- Bi2Sb4Se4Te5 [No. 8], free-standing 2D crystal, 1-layer: rVV10 mean electron mass 0.10 electron masses
- Ag2SnSiTe4 [No. 42]: HSE06 theoretical widest gap near the Fermi level 0.689 eV, theoretical gap between filled and empty levels 0.689 eV
- PtBi2 [P-3m1]: PBEsol density of states within about 0.4 eV of the Fermi level 0.563 states/eV per atom
- La5Pt2 [No. 15], (001) slab, slab thickness = 10.8 Å: PBEsol work function 3.1 eV